Simulation summary

compound, symmetry, system, functional, remark, E_surf [J/m^2], expt.
wurtzite AlN, P63mc, "(10-10) surface, 10.8 Å film", PBE+rVV10L, doubtful: it includes the strain energy of another functional's geometry, 2.34, -
NbWSi4, Cmmm, "(010) surface, 8.0 Å film", SevenNet-0 (machine-learned potential), -, 1.28, -
Cd3SeTe2(100) slab, I-4m2, 6.8 Å thick film, AM05, doubtful: it includes the strain energy of another functional's geometry, 0.30, -
Cr3B4, Immm, "(100) surface, 7.2 Å film", DFT (PBE), doubtful: it includes the strain energy of another functional's geometry, 3.69, -
F2V(001) slab, P42/mnm, 8.1 Å thick film, PET-OMat-S (machine-learned potential), -, 1.03, -
C2SiTa(11-20) slab, R3m, 9.6 Å thick film, DFT (r2SCAN), doubtful: it includes the strain energy of another functional's geometry, 1.94, -
wurtzite InSb, P63mc, "(10-10) surface, 8.0 Å film", WC, doubtful: it includes the strain energy of another functional's geometry, 0.39, -
rutile-type O2Si(110) slab, -, 5.9 Å thick film, SevenNet-0+D3(BJ) (machine-learned potential), -, 1.39, "O2Si (amorphous, fused silica): mean surface energy 0.3 J/m² (approximate, solid-vapour)"
Al6CoNiRu4(010) slab, Cmmm, 6.2 Å thick film, DFT (PBEsol), -, 2.46, -
β-Lu2O7Si2(110) slab, -, 15.9 Å thick film, MACE-MPA-0+D3(BJ) (machine-learned potential), -, 1.31, -
Ag2BaSe4Sn(001) slab, I222, 8.6 Å thick film, DFT (PBE), -, 0.19, -
D022-Ga3Ti(100) slab, -, 5.7 Å thick film, SCAN, doubtful: it includes the strain energy of another functional's geometry, 1.71, -
CHf3N2(110) slab, I4/mmm, 9.2 Å thick film, rev-vdW-DF2, doubtful: it includes the strain energy of another functional's geometry, 1.94, -
O4RuW(100) slab, P-421m, 7.1 Å thick film, DFT (PBEsol), -, 1.52, -
CuPtSn2(010) slab, Pnnm, 10.5 Å thick film, PET-OMat-S (machine-learned potential), -, 0.79, -
galena (PbS), Fm-3m, "(001) face, 8.9 Å thick film", PET-MAD-S 1.6 (machine-learned potential), -, 0.33, -
Al2Ru(110) slab, Fm-3m, 10.2 Å thick film, SCAN, doubtful: it includes the strain energy of another functional's geometry, 1.68, -
CdPb(11-20) slab, R-3m, 11.8 Å thick film, DFT (LDA), doubtful: it includes the strain energy of another functional's geometry, 0.50, -
Ru2Si(001) slab, Pnma, 3.7 Å thick film, PET-OMAD-S (machine-learned potential), -, 2.70, -
CoNi(10-10) slab, R-3m, 5.6 Å thick film, AM05, doubtful: it includes the strain energy of another functional's geometry, 3.25, -
rock-salt InN(001) slab, -, 13.9 Å thick film, PET-OMAD-S (machine-learned potential), -, 0.84, -
HfN(10-10) slab, P63/mmc, 10.8 Å thick film, DFT (PBEsol), -, 2.45, -
AsNb2P(010) slab, Imm2, 3.4 Å thick film, optB88-vdW, -, 1.91, -
AlCu2Ni(11-20) slab, R-3m, 5.2 Å thick film, EAM (force field), -, 1.59, -